First-principles data

[hybrid DFT (HSE06)] GaVO4 (gallium vanadate) [Pnc2], on the lattice of GaNbO4: computed VBM–CBM gap = 3.1 eV